Simulation summary

crystal, case, theory, remark, gain of s electrons in the atom's sphere (relative to the same atom without the defect)
amorphous InGaZnO4 of low density (5.24 g/cm³), "Zn atom (with a share of the trapped electrons; neighbours O at 2.01, 2.02 and 2.03 Å; nearest metal Zn at 2.56 Å; 1.86 Å from the defect) at an O vacancy holding one H (charge -1; as H on metal; the missing O was bonded to 1 In and 2 Zn; nearest metals In at 1.7 Å, Zn at 1.8 Å, Zn at 1.9 Å, Zn at 2.5 Å and Zn at 3.2 Å)", DFT (r2SCAN), "a learned potential made the glass; metals trap two of the electrons, and in HSE06 such forms are almost never as stable as charge +1", 0.05